Calculations on substitutional As on Si sites at the WSi2(110)/TaN(0001) interface (tetragonal WSi2, Ta-terminated WC-type TaN) (most compressed Si site substituted (one solute per 0.71 nm²), 4:9 commensurate cells, misorientation 0.2°, TaN strains 3.1% and 2.3%) with DFT (r2SCAN) (remark: not checked against measurements; an idealized interface, with no sites tried inside the TaN) yield a solute segregation energy, referenced to a substitutional site in bulk WSi2 (negative values favour segregation) of 0.01 eV. Calculations on Al substituting for Si at the coincidence interface of tetragonal WSi2(110) with N-terminated TiN(111) (substituting on the most open Si site, one solute atom per 0.71 nm², matched at 4:9 surface cells, rotated by 0.2°, TiN strained by 1.2% and 0.4%) with DFT (r2SCAN) (remark: not checked against measurements; an idealized interface, with no sites tried inside the TiN) yield a solute segregation energy, referenced to a substitutional site in bulk WSi2 (negative values favour segregation) of -0.05 eV. With DFT (r2SCAN), we obtain for W-site Ta at the symmetric tilt grain boundary with (114) boundary plane and [1-10] tilt axis in C11b WSi2 (solute at the most compressed W site of the GB, 1 atom per 0.82 nm²) (remark: not checked against measurements) a solute segregation energy, referenced to a substitutional site in bulk WSi2 (negative values favour segregation) of -0.01 eV.